DFT results

Task: estimate the r2SCAN meta-GGA result for Ni$_4$Ge$_3$Si [P2$_1$/m, monoclinic].
Answer: mean energy of a set of vacancies 1.16 eV